DFT results

compound	case	method	remark	initial-state contribution to the In 1s binding energy shift from the average over In atoms in the defect-free film [eV]	initial-state In 1s core-level binding energy shift relative to the same atom in the defect-free structure [eV]
amorphous phase of InGaZnO₄ (270 K/ps quench)	In atom (bonded to 6 O; 3.46 Å from the defect) at interstitial H (charge -1; as H on metal; nearest metals Zn at 1.7 Å, Zn at 1.7 Å, Zn at 2.4 Å, Zn at 2.5 Å and Zn at 3.0 Å)	DFT (r2SCAN)	not checked against measurements; a learned potential made the glass; usually not the lowest form at this charge; without the cell's charged background, about 0.2 eV higher per unit of positive charge; with the core hole its sign may differ	-0.63	-0.65